hexagonal LiAlO<sub>2</sub> (P6<sub>3</sub>/mmc); PBEsol; calculated E<sub>g</sub> 3.8 eV
trigonal GeSi<sub>5</sub> (P3m1), uniaxially strained by +2% along [0001]; PBE; calculated E<sub>g</sub> 0.5 eV
tetragonal BaAl<sub>4</sub> (I4/mmm), under biaxial strain of +4.5% in the (001) plane, other dimensions fixed; PBE; calculated E<sub>g</sub> 0.0 eV
orthorhombic ordered Ge<sub>0.5</sub>Si<sub>0.5</sub>O<sub>2</sub> (Cmmm), applied [001]–[100] shear of +1.12%; GW (G0W0 from PBE); calculated E<sub>g</sub> 5.6 eV
fluorite-type CoSi2 (Fm-3m), -0.75% biaxial strain in the (111) plane; AM05; calculated E<sub>g</sub> 0.0 eV
CrMoN2 (P-3m1), +2.4% biaxial strain in the (0001) plane; r2SCAN (remark: doubtful); calculated E<sub>g</sub> 0.0 eV
trigonal NbCrCN (P3m1); LDA; calculated E<sub>g</sub> 0.0 eV
trigonal SrMg<sub>2</sub>Sb<sub>2</sub> (P-3m1); HSE06@PBE; calculated E<sub>g</sub> 1.5 eV
VMo<sub>2</sub>S<sub>6</sub>, 2D sheet; revPBE; calculated E<sub>g</sub> 0.0 eV
trigonal ScGaAl<sub>2</sub>N<sub>4</sub> (P3m1), -0.75% (0001) biaxial strain; PBE; calculated E<sub>g</sub> 3.0 eV
Ta6CN2 (P312); r2SCAN+rVV10; calculated E<sub>g</sub> 0.0 eV
FeB-type TiSi; MS2; calculated E<sub>g</sub> 0.0 eV [experimental value: band gap = 0 eV (metallic, no gap)]
rhombohedral ordered Si<sub>0.5</sub>Ge<sub>0.5</sub> (R-3m), -0.5% (0001) biaxial strain; PBE0@PBE; calculated E<sub>g</sub> 1.5 eV [experimental value: Si0.5Ge0.5 (alloy, amorphous): optical gap = 1.43 eV (film, hydrogenated a-Si,Ge:H, about 50 at.% Ge, magnetron sputtered, Tauc plot)]
SrMg2CaH8 (P-3m1); HSE03; calculated E<sub>g</sub> 3.3 eV
Ti3W2VN6 (Amm2); TPSS; calculated E<sub>g</sub> 0.0 eV
hexagonal MoFeSn (P6<sub>3</sub>/mmc), under biaxial strain of -3% in the (0001) plane, other dimensions fixed; SCAN; calculated E<sub>g</sub> 0.0 eV
orthorhombic BeBr<sub>2</sub> (Ibam), uniaxially strained by -2.4% along [001]; PBE+D3; calculated E<sub>g</sub> 5.4 eV
orthorhombic PdPtSTe (Pmm2); r2SCAN; calculated E<sub>g</sub> 0.0 eV
ScAlN2 (R-3m), +2.4% biaxial strain in the (10-10) plane; r2SCAN; calculated E<sub>g</sub> 0.9 eV
YLuSi2O7 (C2); HSE06@PBE; calculated E<sub>g</sub> 6.7 eV
monoclinic Na<sub>3</sub>Ag<sub>2</sub>Cl<sub>5</sub> (C2/m); HSE06@PBE; calculated E<sub>g</sub> 4.0 eV
trigonal TaCrAlC (P-3m1); LDA; calculated E<sub>g</sub> 0.0 eV
rhombohedral KSn<sub>4</sub>P<sub>3</sub>O<sub>12</sub> (R3c), under biaxial strain of +2.4% in the (0001) plane, other dimensions fixed; PBE (remark: doubtful: the cells may differ in a second way, such as a distortion that only some of them made, so their differences needn't come from the stated change); calculated E<sub>g</sub> 3.9 eV
cubic ordered Sc<sub>0.25</sub>Al<sub>0.75</sub>N (Pm-3m); HSE06; calculated E<sub>g</sub> 3.4 eV